Simulation summary

Q: What does r2SCAN meta-GGA give for trigonal Cr₃Fe₃N₂ (P321, No. 150) (1/1 superlattice)?
A: The average DOS within approximately ±0.4 eV of the Fermi level is 0.786 states/eV per atom, the DOS spin polarization near EF is 8.73 % and the largest local magnetic moment (spin contribution) is 2.828 μB.

Q: What does DFT (PBEsol) give for orthorhombic W₂IrPt (Pmm2, No. 25) (1/1 superlattice)?
A: The average DOS within approximately ±0.4 eV of the Fermi level is 0.527 states/eV per atom.

Task: estimate the DFT (PBEsol) result for TiCoPtAl (Pmma) (remark: doubtful: the average over energy may be far from the value at the Fermi level itself, and can even change the other way).
Answer: average DOS within approximately ±0.4 eV of the Fermi level 0.747 states/eV per atom

Task: estimate the r2SCAN meta-GGA result for orthorhombic Sc₃BiS₂ (Immm, No. 71).
Answer: average DOS within approximately ±0.4 eV of the Fermi level 0.525 states/eV per atom

Task: estimate the WC result for hexagonal HfNbCS (P6̄m2, No. 187).
Answer: average DOS within approximately ±0.4 eV of the Fermi level 0.346 states/eV per atom

Q: What does DFT (PBEsol) give for tetragonal AgAu (P4/nmm, No. 129) (4/4 superlattice)?
A: The average DOS within approximately ±0.4 eV of the Fermi level is 0.273 states/eV per atom.

Task: estimate the revTPSS result for hexagonal Ti₂CuAl₃ (P6̄m2, No. 187).
Answer: average DOS within approximately ±0.4 eV of the Fermi level 0.490 states/eV per atom

Task: estimate the HSEsol result for tetragonal Ba₈PbGeP₂ (P4/mmm, No. 123) (1/1 superlattice).
Answer: average DOS within approximately ±0.4 eV of the Fermi level 0.467 states/eV per atom

Q: What does LAK give for MgAgAs-type YbPdSb?
A: The average DOS within approximately ±0.4 eV of the Fermi level is 0.709 states/eV per atom.

Task: estimate the HSE03 result for Hf4C2TeSe (R3m) (1 + 1 superlattice).
Answer: average DOS within approximately ±0.4 eV of the Fermi level 0.139 states/eV per atom

Task: estimate the HSE06 hybrid DFT result for trigonal Sc₂BiSb (P3m1, No. 156) (4/4 superlattice) (remark: doubtful: differences from other cells or methods may come from unequal k-meshes, smearings or other settings).
Answer: average DOS within approximately ±0.4 eV of the Fermi level 0.148 states/eV per atom

Q: What does mBEEF give for orthorhombic NbWC₂ (Pmm2, No. 25) (3/3 superlattice)?
A: The average DOS within approximately ±0.4 eV of the Fermi level is 0.501 states/eV per atom.

Q: What does r2SCAN meta-GGA give for monoclinic Nb₂ZrTiSi₄ (Pm, No. 6)?
A: The average DOS within approximately ±0.4 eV of the Fermi level is 0.475 states/eV per atom.

Q: What does DFT-LDA give for tetragonal La₂Au₈InAg (P4̄m2, No. 115) (1/1 superlattice)?
A: The average DOS within approximately ±0.4 eV of the Fermi level is 0.450 states/eV per atom.

Task: estimate the BEEF-vdW result for rhombohedral Zr₃Ta₃Al₂ (R32, No. 155).
Answer: average DOS within approximately ±0.4 eV of the Fermi level 1.225 states/eV per atom

Task: estimate the DFT (PBEsol) result for Al2SbAs (P-3m1) (2 + 2 superlattice).
Answer: average DOS within approximately ±0.4 eV of the Fermi level 0.341 states/eV per atom

Task: estimate the WC result for tetragonal La₂CoPdGe₄Si₂ (P4mm, No. 99) (2/2 superlattice).
Answer: average DOS within approximately ±0.4 eV of the Fermi level 0.350 states/eV per atom

Task: estimate the r2SCAN meta-GGA result for orthorhombic MoPt₂Co (Cmcm, No. 63).
Answer: average DOS within approximately ±0.4 eV of the Fermi level 0.905 states/eV per atom, DOS spin polarization near EF -10.36 % and largest local magnetic moment (spin contribution) 1.723 μB

Q: What does HLE17 give for tetragonal Rh₃Ir (I4/mmm, No. 139)?
A: The average DOS within approximately ±0.4 eV of the Fermi level is 1.443 states/eV per atom.

Task: estimate the optPBE-vdW result for Pd2Te (P63/mmc).
Answer: average DOS within approximately ±0.4 eV of the Fermi level 0.563 states/eV per atom

Task: estimate the r2SCAN-L result for LiMgYAg (I-4m2) (3 + 3 superlattice).
Answer: average DOS within approximately ±0.4 eV of the Fermi level 0.785 states/eV per atom

Q: What does DFT (PBEsol) give for tetragonal Mn₂CoIrPt₄ (P4/mmm, No. 123) (1/1 superlattice)?
A: The average DOS within approximately ±0.4 eV of the Fermi level is 1.072 states/eV per atom, the DOS spin polarization near EF is 25.03 %, the largest local magnetic moment (spin contribution) is 3.352 μB, the atomic orbital magnetic moment (most magnetic element) is 0.080 μB, the Hill shear modulus is 122.6 GPa and the modulus of elasticity (Hill average) is 314.7 GPa.

Task: estimate the PBEsol+D3(BJ) result for orthorhombic LaCeAu₂Sb₂Bi₂ (Pmm2, No. 25) (1/1 superlattice).
Answer: average DOS within approximately ±0.4 eV of the Fermi level 1.246 states/eV per atom, DOS spin polarization near EF 36.55 % and largest local magnetic moment (spin contribution) 0.417 μB

Task: estimate the r2SCAN meta-GGA result for tetragonal CoPd₃ (I4/mmm, No. 139).
Answer: average DOS within approximately ±0.4 eV of the Fermi level 0.962 states/eV per atom, DOS spin polarization near EF -46.75 % and largest local magnetic moment (spin contribution) 2.343 μB
As measured, CoPd3 (phase not stated) has an ordered moment of 2 μB (for Co, neutron diffraction).